Simulation summary

Crystal & Space group & Theory & Modulus of rigidity (Hill average) [GPa] & E_VRH [GPa] & Poisson's ratio νH in the Hill approximation & Longitudinal sound velocity vl (polycrystalline) [km s⁻¹] & Aggregate shear-wave velocity VS [km s⁻¹] & Debye temperature (elastic) [K] \\
\hline
AgAsO3 & C2/m, monoclinic & PET-OMAD-S (machine-learned potential) & 23.59 & 66.35 & 0.406 & 4.910 & 1.949 & 284.5 \\